Calculated properties

At the r2SCAN-L level, SnTi2Te3Se3 in P3m1 shows a computed band gap of 0.0 eV. At the GGA-PBEsol level, K2Pd in P6/mmm shows a density of states within about 0.2 eV of the Fermi level of 0.315 states/eV per atom, a mean Fermi velocity of 6.998 10⁵ m/s, a shear modulus (Hill average) of 3.79 GPa, a Young's modulus (Hill average) of 10.61 GPa, an elastic constant C11 of 27.85 GPa and an elastic constant C12 of 23.76 GPa.